Calculated properties

crystal & symmetry & system & method & remark & result \\
\hline
Ba$_2$CuO$_2$ClBr & I4mm & in the Sr$_2$CuO$_2$ClBr lattice & GGA-PBEsol & - & DOS within ~0.2 eV of E$_F$ 0.115 states/eV per atom \\
2H-TaS$_2$ & - & - & HSE06+D3(BJ) & - & DOS within ~0.2 eV of E$_F$ 0.611 states/eV per atom \\
RhCuPt$_3$ & I4mm & - & GGA-PBEsol & - & DOS within ~0.2 eV of E$_F$ 0.720 states/eV per atom \\
Cu$_2$PbS$_2$Te & Imm2 & at 1 gigapascals & r²SCAN & doubtful: it relaxed to a cell whose proportions differ from the given one's by over 8% & DOS within ~0.2 eV of E$_F$ 0.748 states/eV per atom \\
ScIrFeB$_2$ & I-4m2 & - & r²SCAN & - & DOS within ~0.2 eV of E$_F$ 0.399 states/eV per atom; spin polarisation near the Fermi level -10.90 %; G$_{VRH}$ 115.4 GPa; Young's modulus (Voigt–Reuss–Hill average) 295.3 GPa; elastic tensor component C$_{11}$ 336.9 GPa; elastic tensor component C$_{12}$ 228.2 GPa \\
LaPd$_3$Ge & Imma & - & r²SCAN+rVV10 & - & DOS within ~0.2 eV of E$_F$ 0.496 states/eV per atom \\
SnGa2GeP4 & Fmm2 & on the lattice of SnIn2GeP4 & LAK & - & DOS within ~0.2 eV of E$_F$ 0.265 states/eV per atom \\
CePdIn$_2$ & Cmcm & - & optPBE-vdW & doubtful: the average over energy may be far from the value at the Fermi level itself, and can even change the other way & DOS within ~0.2 eV of E$_F$ 2.180 states/eV per atom \\
CoPt3Ni2Si3 & Imm2 & - & r²SCAN+SOC & - & DOS within ~0.2 eV of E$_F$ 0.634 states/eV per atom \\
CrOs$_3$ & Pmmn & - & r²SCAN & - & DOS within ~0.2 eV of E$_F$ 0.763 states/eV per atom \\
V$_3$Ru$_2$ & P4/mmm & (110)-plane biaxial strain: -1% & r²SCAN & - & DOS within ~0.2 eV of E$_F$ 1.019 states/eV per atom; average in-plane normal stress (+ tensile, − compressive) -4.345 GPa \\
CdAsI & P2$_1$/m & (001)-plane biaxial strain: +3% & rev-vdW-DF2 & - & DOS within ~0.2 eV of E$_F$ 0.223 states/eV per atom \\
TaNb4CrC3 & Cm & - & GGA-PBEsol & - & DOS within ~0.2 eV of E$_F$ 0.477 states/eV per atom \\
PdSe$_2$ & C2/c & - & optB88-vdW & - & DOS within ~0.2 eV of E$_F$ 0.153 states/eV per atom \\
Pt$_3$In & I4/mmm & uniaxial [110] strain of +1.6% & r²SCAN+D3(BJ)-ATM+SOC & - & DOS within ~0.2 eV of E$_F$ 0.770 states/eV per atom; mean Fermi speed 3.200 10⁵ m/s \\
BaZnGa2Al & I-4m2 & - & GGA-PBEsol & - & DOS within ~0.2 eV of E$_F$ 0.331 states/eV per atom \\
Au$_2$Al & P6$_3$/mmc & - & SCAN & - & DOS within ~0.2 eV of E$_F$ 0.223 states/eV per atom \\
Nb5Te4 & I4/m & -1% biaxial strain in the (001) plane & GGA-PBEsol & - & DOS within ~0.2 eV of E$_F$ 0.601 states/eV per atom; ΔE vs. the undeformed cell 2.575 meV per atom; average in-plane normal stress (+ tensile, − compressive) -1.778 GPa \\
La$_2$PtCuAl$_4$ & Amm2 & - & r²SCAN & - & DOS within ~0.2 eV of E$_F$ 0.355 states/eV per atom; G$_{VRH}$ 44.51 GPa; Young's modulus (Voigt–Reuss–Hill average) 113.2 GPa; Poisson's ratio (Voigt–Reuss–Hill average) 0.272; longitudinal acoustic velocity (polycrystalline average) 4.720 km s⁻¹; polycrystalline transverse sound velocity 2.642 km s⁻¹ \\
ordered Pd$_4$Te$_{0.5}$S$_{0.5}$ & P-4 & strained +4.5% in shear between [110] and [001] & GGA-PBEsol & - & DOS within ~0.2 eV of E$_F$ 0.469 states/eV per atom; ΔE vs. the undeformed cell 4.346 meV per atom; τ 1.919 GPa \\
VNb2TiN4 & P3m1 & - & r²SCAN & doubtful: the average over energy may be far from the value at the Fermi level itself, and can even change the other way & DOS within ~0.2 eV of E$_F$ 0.483 states/eV per atom \\
UCoP$_2$ & P4/nmm & uniaxial [001] strain of +1% & LDA+SOC & - & DOS within ~0.2 eV of E$_F$ 1.834 states/eV per atom; largest single-site spin moment (m$_{max}$) 0.830 μB; maximum absolute local orbital moment 1.122 μB \\
Pd$_5$Zn$_3$ & Cmmm & (010) plane strained biaxially by +3%, remaining dimensions unchanged & GGA-PBEsol & - & DOS within ~0.2 eV of E$_F$ 0.392 states/eV per atom; ΔE vs. the undeformed cell 26.49 meV per atom; average in-plane normal stress (+ tensile, − compressive) 9.487 GPa \\
WNb$_5$Al$_2$ & P-4m2 & in the WMo$_5$Al$_2$ lattice & GGA-PBEsol & - & DOS within ~0.2 eV of E$_F$ 1.155 states/eV per atom \\